Calculated properties

At the r2SCAN level, P substituting for Si complexed with P substituting for C (P_{Si}–P_{C}) in 4H-silicon carbide (at the h site of C and the k site of Si, spin moment 1 μB in charge state +1 and 0 μB in charge state 0) (remark: one charge is never the lowest (negative U); such values missed their lab check) shows an emission width at 0 K (hole capture at charge 0) of 0.51 eV.
At the LAK on r²SCAN geometries level, AlSb (F-43m) with Ge replacing 3.12% of the Al atoms (5.4×10²⁰ cm⁻³) (neutral dopant repeated periodically, cell clamped at the dopant-free r2SCAN+rVV10 lattice, SO coupling ignored) (remark: not checked against measurements) shows an energy of the conduction valley at L relative to the band edge (undoped host) of 0.216 eV, an energy of the conduction valley at Γ relative to the band edge (undoped host) of 0.705 eV and a change on doping in the energy of the conduction valley at Γ relative to the band edge of -0.079 eV.
At the level of a mean-field microkinetic model on RPBE//rev-vdW-DF2 (worse than guessing on published processes), thermal atomic layer deposition of W on W(110) using WOF4, NH3 and H2, pulsed in that order (doses: 10 Pa for 2 s then 100 Pa for 10 s then 100 Pa for 10 s, with 5 s purges) (remark: this model missed its lab check; saturation is unsure, as dense layers rebuild the surface; no growth of W; that may be false, as this functional puts deposition too far uphill) shows a net W growth per cycle (100 °C) of 0.00 atoms/nm², a net W growth per cycle (200 °C) of 0.00 atoms/nm² and a net W growth per cycle (300 °C) of 0.049 atoms/nm².
According to HSE06 on r²SCAN geometries, an In atom (bonded to 5 O at 2.03 to 2.31 Å) in amorphous In-Ga-Zn-O (In:Ga:Zn = 10:1:1) (sample 6, generated by quenching, no defect introduced) (remark: such values missed their lab check, which had only other elements; a learned potential made the glass) has a quadrupole coupling C_Q of ¹¹⁵In of -171 MHz.
According to optB86b-vdW on r²SCAN geometries, Cr_{i} diffusion in cobalt disilicide (CoSi2) in Fm-3m has a magnetic moment of Cr (in the lowest state) of 1.23 μB.
According to HSE06 (relaxed in HSE06) + transition-state theory with r²SCAN prefactors, an interstitial O2 molecule in amorphous InGaZnO4 (cooled at 3 K/ps) (mean over sites beside voids) (remark: a learned potential made the glass; not checked against measurements; it may sooner change its charge at most sites; a lower hop is often missed; one hop doesn't show how mobile it is) has a log10 of the lowest-barrier hop's rate per second (charge 0, O2 moves to another place, at 100 °C) of -10.7, a log10 of the lowest-barrier hop's rate per second (charge 0, O2 moves to another place, at 250 °C) of -4.2 and a log10 of the lowest-barrier hop's rate per second (charge 0, O2 moves to another place, at 400 °C) of -0.6.
At the r²SCAN ΔSCF on r²SCAN+rVV10 geometries level, an O atom (in ClMoO2; bonded to Mo; accepting 2 H bonds from N; one of 2 alike) of the adsorbed product of the step N-H* + MoO2Cl2 → N-MoO2Cl* + HCl on θ-TaN(0001), with a full layer of NH in the places of the next N (coverage = 1.12/nm2) (remark: its lab check passed, but had no case like this; an idealized termination; the program warned about the relaxation's electronic state; the slab is probably too thin, so it may be 0.4 eV off; the product may have lower forms) shows a core-level O 1s binding energy (from the Fermi level, calibrated to one measured line) of 529.83 eV.
According to DD-PBE0 on r²SCAN geometries, an added Mo atom in a-Al2SiO5 (q = +1, midgap Fermi level, mean over the most stable site in each supercell) (remark: not checked against measurements; a learned potential made the glass) has a solution energy (against a free Mo atom) of -2.24 eV.